Calculated properties

Compound & Space group & Case & Functional & Remark & Result \\
\hline
TaMo5 & P-3m1 & (11-20) surface, 6.7 Å film & PBEsol & doubtful & DOS within ~0.2 eV of E_F 0.988 states/eV per atom \\
YRhAl4Ge2 & R-3m, No. 166 & - & PET-OMAD-S (machine-learned potential) & - & atomic volume 19 Å³/atom \\